First-principles data

HSE06 hybrid DFT predicts that Ga on Al's site next to Zn on Al's site in wurtzite AlN [P63mc] (charge 0, spin 1/2, about Cs symmetry, nucleus: N with 4 Al at 1.89 to 1.90 Å, 2.92 Å from the atom with the most spin, mean of 2 alike) has a local p-channel spin population (PAW-sphere projection) of 0.033 electrons.
HSE06 hybrid DFT gives the La-vacancy pair (La(Zr)–V(O)) in ordered Hf₀.₅Zr₀.₅O₂ [Pc] (polar orthorhombic phase, Hf and Zr in alternate (001) planes, charge 0, spin 1/2, on the O site with 1 Hf and 2 Zr at a mean 2.11 Å, about C1 symmetry, nucleus: O with 2 Zr at 2.05 to 2.28 Å and 2 Hf at 2.13 to 2.25 Å, 5.48 Å from the atom with the most spin) a local p-channel spin population (PAW-sphere projection) of 0.007 electrons.
HSE06 hybrid DFT predicts that the Hf-Y pair (Hf(Zr)–Y(Zr)) in monoclinic zirconium dioxide (charge +1, spin 1, about C1 symmetry, nucleus: O with 3 Zr at 2.07 to 2.17 Å, 2.67 Å from the atom with the most spin) has a local p-channel spin population (PAW-sphere projection) of 0.052 electrons.
HSE06 hybrid DFT predicts that C on O's site next to Y on Al's site in alpha-Al2O3 [R-3c] (charge 0, spin 1, about C1 symmetry, nucleus: O with 4 Al at 1.85 to 1.97 Å, 2.65 Å from the atom with the most spin) has a local p-channel spin population (PAW-sphere projection) of 0.033 electrons.
HSE06 hybrid DFT gives a Pt atom occupying a Ga lattice site (Pt(Ga)) in beta-gallium(III) oxide [C2/m] (charge 0, spin 1/2, on the Ga site with 6 O at a mean 2.00 Å, about C1 symmetry, nucleus: O with 3 Ga at 1.84 to 2.01 Å and 1 Pt at 2.29 Å, 2.29 Å from the atom with the most spin) a local p-channel spin population (PAW-sphere projection) of 0.107 electrons.
HSE06 hybrid DFT predicts that the F-In pair (F(O)–In(Hf)) in monoclinic hafnia [P2₁/c] (charge -1, spin 1/2, on the O site with 3 Hf at a mean 2.08 Å, about C1 symmetry, nucleus: O with 2 Hf at 1.97 to 2.06 Å and 1 In at 2.16 Å, 2.16 Å from the atom with the most spin) (remark: this charge is never the stable one) has a local p-channel spin population (PAW-sphere projection) of 0.030 electrons.